Simulation summary

Q: What does HSE give for AlBaSiH [P-3m1]?
A: The calculated band gap is 0.48 eV.